First-principles data

Within isotropic Eliashberg theory in PBEsol, Heusler Ni₂ZrAl is found to have a superconducting Tc within the isotropic approximation to Eliashberg theory of 5.3 K.
Within DFT-r2SCAN, Li6YBi3 (P-3m1) is found to have an atomic volume of 21.6 A^3/atom.
VZn (P4/mmm, tetragonal) was studied in DFT-r2SCAN, where its highest magnetic moment on any atom equals 2.04 μB, its volume magnetization μ0M equals 0.00 T, its unsigned degree of spin polarisation at EF equals 0.0 % and its energy of the lowest non-ferromagnetic order relative to the ferromagnetic state equals -280 meV per magnetic atom.
Li₂ZnB₂O₅ (P2₁, monoclinic) was studied in the Bethe-Salpeter equation (on r2SCAN's bands), where its BSE binding energy of the lowest singlet exciton equals 0.734 eV, its energy difference ΔE between the first non-dark singlet state and the lowest singlet state equals 0.000 meV and its singlet–triplet exchange splitting of the lowest exciton equals 309.7 meV.
Within DFT-PBE, LiSbF6 (R-3) is found to have an atomic volume of 14.7 A^3/atom.
BiTeF (R-3m, rhombohedral) was studied in r2SCAN+D4, where its formation enthalpy equals -1.25 eV per atom.
Within DFT-HSE06, O3-NaScO2 (R-3m) is found to have a computed electronic band gap of 5.87 eV.
Rb₃Mo₇S₁₄F₃ (C2/m, monoclinic) was studied in r2SCAN+rVV10, where its atomic volume equals 20.6 A^3/atom.
Within DFT-r2SCAN, Ca₂MnRuO₆ (P2₁/c, monoclinic) is found to have an atomic volume of 10.9 A^3/atom.
tavorite LiCo(SO₄)F was studied in DFT-r2SCAN (remark: the magnetic order is undecided), where its highest magnetic moment on any atom equals 2.59 μB, its volume magnetization μ0M equals 0.40 T and its energy of the lowest non-ferromagnetic order relative to the ferromagnetic state equals -8 meV per magnetic atom.
LiCaAgC₄ (Cm, monoclinic) was studied in DFT-r2SCAN, where its formation enthalpy equals 0.18 eV per atom.
Within r2SCAN+U, K₂Fe₃O₆ (C2/m, monoclinic) is found to have a ρ of 3.90 g cm⁻³ and a formation energy ΔEcp relative to the most competing phases of 77 meV per atom.
Within DFT-r2SCAN, LaH₂F (Fm-3m, cubic) is found to have a ρ of 5.96 g cm⁻³ and a cohesive energy of 4.17 eV per atom.
SrGd2Al2O7 (I4/mmm) was studied in r2SCANh, where its atomic volume equals 11.2 A^3/atom.
Cs₂Pt₃S₄ (Fmmm, orthorhombic) was studied in r2SCAN+rVV10, where its ρ equals 6.90 g cm⁻³, its formation energy ΔEcp relative to the most competing phases equals -18 meV per atom and its cohesive energy equals 4.46 eV per atom.
Na₂La₂SnSe₅ (C2/m, monoclinic) was studied in r2SCAN+rVV10, where its computed electronic band gap equals 0.51 eV.
NaFeAsO₄ (P1, triclinic) was studied in r2SCAN+U, where its magnetization M equals 0.00 Bohr magnetons per atom.
DyMo₆S₈ Chevrel phase was studied in DFT-r2SCAN (remark: 4f moments left out), where its magnetization M equals 0.00 Bohr magnetons per atom.
Within DFT-r2SCAN, Lu₂VO₅ (C2/m, monoclinic) is found to have an atomic volume of 12.2 A^3/atom.
Within r2SCAN+rVV10, TiNF (Imma, orthorhombic) is found to have a formation enthalpy of -2.40 eV per atom.
KMn(SeO₃)₂ (P-1, triclinic) was studied in r2SCAN+U, where its highest magnetic moment on any atom equals 3.41 μB, its volume magnetization μ0M equals 0.30 T and its energy of the lowest non-ferromagnetic order relative to the ferromagnetic state equals 2 meV per magnetic atom.
NaMgVO₄ (Cmcm, orthorhombic) was studied in DFT-r2SCAN, where its atomic volume equals 11.9 A^3/atom.
Within DFT-r2SCAN, SiHS (R3, rhombohedral) is found to have a magnetization M of 0.00 Bohr magnetons per atom.
MnCrS₂ (C2/m, monoclinic) was studied in DFT-r2SCAN, where its highest magnetic moment on any atom equals 4.26 μB and its volume magnetization μ0M equals 0.00 T.